Computed values

Crystal  Case  Functional  Remark  ¹⁷O QCC (C_Q) [MHz]  EFG asymmetry parameter η
low-density a-InGaZnO4 model with ρ = 4.75 g·cm⁻³  O atom (bonded to 2 In and 1 Ga at 1.84 to 2.13 Å), defect-free, melt-quenched sample 3  DFT-r2SCAN  such values missed their lab check; a learned potential made the glass  5.12  0.36